Simulation summary

Ba6Au2Al (No. 69), neutral Au interstitial (Au_{i}), supercell of 27 atoms
functional: DFT (PBEsol)
electronic DOS in a window of about ±0.4 eV centered on the Fermi energy: 0.841 states/eV per atom